PbSn2Ge8Si3 in No. 8 / AM05 (remark: doubtful: it includes the strain energy of another functional's geometry) / energy of mixing from Sn3Ge8Si3 and Pb3Ge8Si3 in the Cm structure 0.810 meV/atom